First-principles data

## wurtzite Al0.75Sc0.25N containing 50 at.% gallium relative to total cations, stress-free, one Ga24Sc12Al12N48 SQS, most favourable unconstrained ferroelectric reversal path identified in a cell of 48 f.u.
GGA-PBEsol results
remark: not checked against measurements
switching barrier: 84.8 meV per formula unit

## Σ35 (513)[11-2] symmetric tilt grain boundary in rock-salt HfN
r²SCAN results
remark: not checked against measurements
work of separation: 2.86 J/m²

## the second transition state in the aqueous cleavage of the Ge-O bond of Ge(GeH3)3-OH (a cluster model of germanium) by H3PO4, 3 further explicit waters, etchant at 1 mol/L, associative path; at this point: Ge-O breaks
B3LYP-D4/C-PCM results
Ge-O distance (bond to the leaving group): 4.177 Å
magnitude of the imaginary frequency: 35 cm-1

## beta-MoB (space group Cmcm), r2SCAN structure, axes c < a < b
r²SCAN results
mean Fermi velocity: 7.00 ×10⁵ m/s